We ran r2SCAN molecular dynamics on one impact of a neutral 50 eV Kr atom on clean monoclinic HfO2(-111) surface (incidence along the surface normal, lateral distance 0.80 Å to the O atom 1.2 Å below the top and 1.59 Å to the Hf atom 1.2 Å below the top, slab temperature 0 K) (remark: one trajectory, not a mean) and found that its greatest depth of the Kr (below the host's highest atom, negative above it) is 2.62 Å, its closest approach of the projectile to any Hf atom is 1.82 Å, its closest approach of the projectile to any O atom is 1.72 Å, its greatest recoil energy of any of the slab's O atoms is 10.26 eV and its greatest recoil energy of any of the slab's Hf atoms is 7.61 eV.